Simulation summary

## bare GaN(10$\bar{1}$0) surface, Si atom (in H4Si2; bonded to 2 H and Si, and to N of the surface; one of 2 alike) of reacted Si2H6 (split into H4Si2 (on N) and 2 × H (on Ga)), θ = 1.01 nm⁻²
r2SCAN ΔSCF on r2SCAN+rVV10 geometries results
remark: not checked against measurements; other products may be lower
core-level Si 2p3/2 binding-energy shift (relative to Si bonded to 3 H and Si in gaseous Si2H6): -0.54 eV
initial-state part of the Si 2p3/2 shift (relative to Si bonded to 3 H and Si in gaseous Si2H6): 1.37 eV
final-state (screening) part of the Si 2p3/2 shift (relative to Si bonded to 3 H and Si in gaseous Si2H6): -1.91 eV

## buckled-dimer Si$_{0.5}$Ge$_{0.5}$(100)p(2×2) surface without adsorbates, Si atom (bonded to 3 Cl and Si) of intact adsorbed Si2Cl6, θ = 0.82 nm⁻²
HSE06 ΔSCF on r2SCAN+rVV10 geometries results
remark: not checked against measurements; one random arrangement of the alloy; at best metastable, as a reacted form is lower
core-level Si 2p3/2 binding-energy shift (relative to Si bonded to 3 Cl and Si in gaseous Si2Cl6): -2.33 eV

## hydroxylated (0001) slab of wurtzite ZnO (bridging OH: 5.6 nm⁻²), Si atom (in SiH3; bonded to 3 H, and to O of the surface) of reacted SiH4 (split into SiH3 (on O) and H (on Zn)), θ = 0.92 nm⁻²
r2SCAN ΔSCF on r2SCAN+rVV10 geometries results
remark: not checked against measurements; the slab has an unscreened polarization field; other products may be lower
core-level Si 2p3/2 binding-energy shift (relative to Si bonded to 4 H in gaseous SiH4): -3.22 eV
initial-state part of the Si 2p3/2 shift (relative to Si bonded to 4 H in gaseous SiH4): -1.69 eV
final-state (screening) part of the Si 2p3/2 shift (relative to Si bonded to 4 H in gaseous SiH4): -1.53 eV

## hydroxyl-terminated α-Al$_{2}$O$_{3}$(0001) at a bridging OH coverage of 15.3 nm⁻², Si atom (in a molecule with no bond to the surface; bonded to 2 H and 2 N) of intact adsorbed SiH2(NEt2)2, θ = 0.73 nm⁻²
r2SCAN ΔSCF on r2SCAN+rVV10 geometries results
remark: not checked against measurements
core-level Si 2p3/2 binding-energy shift (relative to Si bonded to 2 H and 2 N in gaseous SiH2(NEt2)2): -0.78 eV
initial-state part of the Si 2p3/2 shift (relative to Si bonded to 2 H and 2 N in gaseous SiH2(NEt2)2): -0.18 eV
final-state (screening) part of the Si 2p3/2 shift (relative to Si bonded to 2 H and 2 N in gaseous SiH2(NEt2)2): -0.60 eV

## a-HfO$_{2}$ with OH coverage of 6.7 nm⁻², Si atom (in C2H6ClSi; bonded to 2 C and Cl, and to O of the surface) of reacted SiMe2Cl2 (split into C2H6ClSi (on O) and Cl (on Hf)), θ = 0.84 nm⁻²
HSE06 ΔSCF on r2SCAN+rVV10 geometries results
remark: not checked against measurements; one small patch, and a learned potential made the glass; other products may be lower
core-level Si 2p3/2 binding-energy shift (relative to Si bonded to 2 C and 2 Cl in gaseous SiMe2Cl2): -1.86 eV

## bare InAs(110) surface, Si atom (in C3H9Si; bonded to 3 C, and to As of the surface) of the adsorbed product of the step SiMe3(NMe2) → SiMe3* + NMe2*, θ = 0.64 nm⁻²
PBEsol ΔSCF on r2SCAN+rVV10 geometries results
remark: not checked against measurements; the product may have lower forms
core-level Si 2p3/2 binding-energy shift (relative to Si bonded to N and 3 C in gaseous SiMe3(NMe2)): -0.94 eV

## Ru(0001) with 1 ML of H in fcc sites, Si atom (bonded to H and N, and to 3 Ru of the surface) of intact adsorbed SiH3(NMe2), θ = 0.99 nm⁻²
r2SCAN ΔSCF on r2SCAN+rVV10 geometries results
remark: not checked against measurements
core-level Si 2p3/2 binding-energy shift (relative to Si bonded to 3 H and N in gaseous SiH3(NMe2), after adding the adsorbate-free surface's work function): -1.24 eV
initial-state part of the Si 2p3/2 shift (relative to Si bonded to 3 H and N in gaseous SiH3(NMe2), after adding the adsorbate-free surface's work function): 1.83 eV
final-state (screening) part of the Si 2p3/2 shift (relative to Si bonded to 3 H and N in gaseous SiH3(NMe2), after adding the adsorbate-free surface's work function): -3.07 eV

## clean c-TaN(100) with a distorted structure, Si atom (bonded to 3 H and N) of intact adsorbed trisilylamine, θ = 0.65 nm⁻²
PBEsol ΔSCF on r2SCAN+rVV10 geometries results
remark: not checked against measurements; the thin slab distorts; the surface is metastable, as it has a lower form; the slab is probably too thin, so it may be 0.4 eV off; at best metastable, as a reacted form is lower; a bond of the surface opens
core-level Si 2p3/2 binding-energy shift (relative to Si bonded to 3 H and N in gaseous SiH3(NSi2H6), after adding the adsorbate-free surface's work function): -2.17 eV

## bare AlN(10$\bar{1}$0) surface, Si atom (in H4Si2; bonded to 2 H and Si, and to N of the surface; one of 2 alike) of reacted Si2H6 (split into H4Si2 (on N) and 2 × H (on Al)), θ = 1.08 nm⁻²
PBEsol ΔSCF on r2SCAN+rVV10 geometries results
remark: not checked against measurements; other products may be lower
core-level Si 2p3/2 binding-energy shift (relative to Si bonded to 3 H and Si in gaseous Si2H6): -0.47 eV

## bare Co(0001), Si atom (in C3H9Si; bonded to 3 C, and to 3 Co of the surface) of the adsorbed product of the step SiHMe3 → SiMe3* + H*, coverage 1.19 per nm²
RPBE ΔSCF on r2SCAN+rVV10 geometries results
remark: not checked against measurements; the product may have lower forms
core-level Si 2p3/2 binding-energy shift (relative to Si bonded to H and 3 C in gaseous SiHMe3, after adding the adsorbate-free surface's work function): -1.64 eV

## bare Al(111), Si atom (in SiH3; bonded to 3 H, and to Al of the surface) of the adsorbed product of the step SiH3(NiPr2) → SiH3* + NiPr2*, coverage 0.91 per nm²
RPBE ΔSCF on r2SCAN+rVV10 geometries results
remark: not checked against measurements; the product may have lower forms
core-level Si 2p3/2 binding-energy shift (relative to Si bonded to 3 H and N in gaseous SiH3(NiPr2), after adding the adsorbate-free surface's work function): -2.94 eV

## bare (111)-oriented palladium surface, Si atom (in SiH; bonded to H, and to 3 Pd of the surface) of the adsorbed product of the step SiH4 → SiH3* + H*, θ = 0.95 nm⁻²
r2SCAN ΔSCF on r2SCAN+rVV10 geometries results
remark: not checked against measurements; the product may have lower forms
core-level Si 2p3/2 binding-energy shift (relative to Si bonded to 4 H in gaseous SiH4, after adding the adsorbate-free surface's work function): -1.97 eV
initial-state part of the Si 2p3/2 shift (relative to Si bonded to 4 H in gaseous SiH4, after adding the adsorbate-free surface's work function): 1.87 eV
final-state (screening) part of the Si 2p3/2 shift (relative to Si bonded to 4 H in gaseous SiH4, after adding the adsorbate-free surface's work function): -3.84 eV

## bare InP(110) surface, Si atom (in Cl3Si; bonded to 3 Cl, and to In of the surface) of the adsorbed product of the step Si2Cl6 → SiCl3* + SiCl3* (SiCl3 = trichlorosilyl), θ = 0.68 nm⁻²
HSE06 ΔSCF on r2SCAN+rVV10 geometries results
remark: not checked against measurements; the product may have lower forms
core-level Si 2p3/2 binding-energy shift (relative to Si bonded to 3 Cl and Si in gaseous Si2Cl6): -2.30 eV

## a-InGaZnO$_{4}$ with OH coverage of 6.9 nm⁻², Si atom (in C2H7NSi; bonded to H and N, and to 2 O of the surface) of the adsorbed product of the step O-H* + O-SiH(NMe2)2* → (O)2SiH(NMe2)* + HNMe2 (earlier: SiH(NMe2)3 binds at O-H and loses NMe2 as HNMe2), θ = 0.86 nm⁻²
PBEsol ΔSCF on r2SCAN+rVV10 geometries results
remark: not checked against measurements; one small patch, and a learned potential made the glass; the surface is metastable, as it has a lower form; the product may have lower forms
core-level Si 2p3/2 binding-energy shift (relative to Si bonded to H and 3 N in gaseous SiH(NMe2)3): -0.27 eV

## O/TiN(111) (1 ML in bulk-continuation N sites, 1/3 of the O present as OH), Si atom (in Cl5Si2; bonded to 3 Cl and Si) of the adsorbed product of the step O-H* + Si2Cl6 → O-Si(SiCl3)Cl2* + HCl (SiCl3 = trichlorosilyl), θ = 1.08 nm⁻²
PBEsol ΔSCF on r2SCAN+rVV10 geometries results
remark: not checked against measurements; an idealized termination; the product may have lower forms
core-level Si 2p3/2 binding-energy shift (relative to Si bonded to 3 Cl and Si in gaseous Si2Cl6, after adding the adsorbate-free surface's work function): -2.53 eV

## bare Rh(111), Si atom (bonded to C and 3 Cl) of intact adsorbed SiMeCl3, coverage 1.01 per nm²
PBEsol ΔSCF on r2SCAN+rVV10 geometries results
remark: not checked against measurements; at best metastable, as a reacted form is lower
core-level Si 2p3/2 binding-energy shift (relative to Si bonded to C and 3 Cl in gaseous SiMeCl3, after adding the adsorbate-free surface's work function): -1.16 eV

## bare (110)-oriented tantalum surface, Si atom (in SiH3; bonded to 3 H, and to 3 Ta of the surface) of the adsorbed product of the step SiH4 → SiH3* + H*, θ = 0.81 nm⁻²
PBEsol ΔSCF on r2SCAN+rVV10 geometries results
remark: not checked against measurements; the product may have lower forms
core-level Si 2p3/2 binding-energy shift (relative to Si bonded to 4 H in gaseous SiH4, after adding the adsorbate-free surface's work function): -2.68 eV

## Si(100)-(2×1), with one NH2 and one H on each dimer, and every NH2 on the same side of the row, Si atom (in ClH2Si; bonded to 2 H and Cl, and to N of the surface) of the adsorbed product of the step N-H* + SiH2Cl2 → N-SiH2Cl* + HCl, coverage 0.85 per nm²
HSE06 ΔSCF on r2SCAN+rVV10 geometries results
remark: not checked against measurements; the product may have lower forms
core-level Si 2p3/2 binding-energy shift (relative to Si bonded to 2 H and 2 Cl in gaseous SiH2Cl2): -2.85 eV

## clean β-Ga$_{2}$O$_{3}$(010) surface, Si atom (in H5Si2; bonded to 2 H and Si, and to O of the surface) of reacted Si2H6 (split into H5Si2 (on O) and H (on Ga)), θ = 0.73 nm⁻²
r2SCAN ΔSCF on r2SCAN+rVV10 geometries results
remark: not checked against measurements; the surface is metastable, as it has a lower form; other products may be lower
core-level Si 2p3/2 binding-energy shift (relative to Si bonded to 3 H and Si in gaseous Si2H6): 0.56 eV
initial-state part of the Si 2p3/2 shift (relative to Si bonded to 3 H and Si in gaseous Si2H6): 1.85 eV
final-state (screening) part of the Si 2p3/2 shift (relative to Si bonded to 3 H and Si in gaseous Si2H6): -1.29 eV

## bare (100)-oriented copper surface, Si atom (in Cl2HSi; bonded to H and 2 Cl, and to 4 Cu of the surface) of reacted SiHCl3 (split into Cl2HSi (on Cu) and Cl (on Cu)), θ = 0.99 nm⁻²
RPBE ΔSCF on r2SCAN+rVV10 geometries results
remark: not checked against measurements; other products may be lower
core-level Si 2p3/2 binding-energy shift (relative to Si bonded to H and 3 Cl in gaseous SiHCl3, after adding the adsorbate-free surface's work function): -3.97 eV

## (2×2) phase of fcc-site O on Ir(111) at 1/4 ML coverage, Si atom (bonded to 3 H and Cl) of intact adsorbed SiH3Cl, θ = 0.98 nm⁻²
r2SCAN ΔSCF on r2SCAN+rVV10 geometries results
remark: not checked against measurements; at best metastable, as a reacted form is lower
core-level Si 2p3/2 binding-energy shift (relative to Si bonded to 3 H and Cl in gaseous SiH3Cl, after adding the adsorbate-free surface's work function): -1.18 eV
initial-state part of the Si 2p3/2 shift (relative to Si bonded to 3 H and Cl in gaseous SiH3Cl, after adding the adsorbate-free surface's work function): 1.08 eV
final-state (screening) part of the Si 2p3/2 shift (relative to Si bonded to 3 H and Cl in gaseous SiH3Cl, after adding the adsorbate-free surface's work function): -2.26 eV

## bare anatase TiO2(101), Si atom (in SiH2; bonded to 2 H, and to 2 O of the surface) of the adsorbed product of the step SiH3* → SiH2* + H* (earlier: SiH3(NiPr2) dissociates at its bond to NiPr2), coverage 0.86 per nm²
r2SCAN ΔSCF on r2SCAN+rVV10 geometries results
remark: not checked against measurements; the product may have lower forms
core-level Si 2p3/2 binding-energy shift (relative to Si bonded to 3 H and N in gaseous SiH3(NiPr2)): 0.59 eV
initial-state part of the Si 2p3/2 shift (relative to Si bonded to 3 H and N in gaseous SiH3(NiPr2)): 1.95 eV
final-state (screening) part of the Si 2p3/2 shift (relative to Si bonded to 3 H and N in gaseous SiH3(NiPr2)): -1.36 eV